HISS run on NiPt2Co, (100) film, t_film ≈ 9 Å, surface ∥ parent {110}_tet, Pd replacing the outermost Pt finished: DOS within ~0.2 eV of EF = 0.195 states/eV per atom, spin polarization near the Fermi level = -9.23 %, maximum atom-resolved spin moment = 2.602 Bohr magnetons
HSE06 run on Zn2CaRb2Se3S (Cm, no. 8) finished: calculated electronic band gap = 2.76 eV